DFT results

| formula | case | functional | remark | result |
|---|---|---|---|---|
| regular O atom near the interface of amorphous Al₂O₃ on cubic bixbyite (Ia3̄) In₂O₃(001) | 1.9 Å into the amorphous Al2O3 from interface 1, total charge +1, reaction: O-H → H on another O, sought towards the channel's middle | HSE | one path at one site in one model; the products have a lower arrangement; not checked against measurements | reverse reaction barrier 0.47 eV |
| near-interface Si dangling bond with one Si–Si and two Si–O back bonds in a stack of SiO₂ on Si₀.₇₅Ge₀.₂₅(110) coherently strained to Si | 1.4 Å into the amorphous SiO2 from interface 1, total charge 0, reaction: Si-H + H2O → Si-OH + H2 | HISS | one path at one site in one model; the products have a lower arrangement; not checked against measurements | reverse reaction barrier 1.97 eV; reaction energy -0.10 eV |
| near-interfacial oxygen vacancy in the Al₂O₃/Al₀.₂₅Ga₀.₇₅N(0001) system | 0.8 Å into the amorphous Al2O3 from interface 1, the Ga face, (0001), of Al0.25Ga0.75N against Al2O3, total charge 0, reaction: the O vacancy + H2 → 2 H on its cations | HISS | one path at one site in one model; an end point may not be fully relaxed; more than one step, with one saddle converged; the path dips below its end; the products have a lower arrangement; not checked against measurements | reverse reaction barrier 1.18 eV |
| Si(111), with one H on each top Si atom | etch step (*Si)3SiH + Br2(g) → (*Si)2SiHBr + *SiBr (Br2 breaking the Si-Si back bond), 1.15 nm² cell | RPBE//r²SCAN+rVV10 | r2SCAN+rVV10 missed its lab check on barriers; a ligand bridges two atoms, which the equation doesn't show; a lower path may exist; other bonds change too | activation energy of the reverse reaction 0.27 eV |